[RPBE on r²SCAN geometries] F-terminated Si(100)-(2×1) (one F per dimer atom), one impact of a neutral 50 eV Ar atom, 0° incidence (along the normal), aimed 0.1 Å from the top Si atom, passing an F 1.5 Å above the top at 0.59 Å and an Si at the top at 0.10 Å, slab temperature 0 K (remark: not checked against measurements; one trajectory, not a mean): net impact-induced energy change after slab relaxation, counting departed species at rest and taking the unimpacted slab plus free projectile as zero = 3.75 eV